First-principles data

* Ru(C2H5)Cp(CO)2* → Ru(C2H4)Cp(CO)2* + H* on Ru(10-15) precovered with 4.1 C2H5 per nm², 1.69 nm² cell: harmonic transition-state theory on RPBE//rev-vdW-DF2 (remark: may be too fast, as any rise to the separated fragments isn't counted; the reactant is unbound in this method, so this means little) 200 °C forward rate constant, log10(k/s⁻¹) 0.8, 300 °C forward rate constant, log10(k/s⁻¹) 2.9, 400 °C forward rate constant, log10(k/s⁻¹) 4.4